Calculated properties

calcite-type InBO3 in R-3c | optB88-vdW (remark: doubtful: it includes the strain energy of another functional's geometry) | formation energy: -2.29 eV per atom